First-principles data

Task: estimate the DFT (PBE) result for a sheet of AsSbSeTe2.
Answer: computed band gap 0.4 eV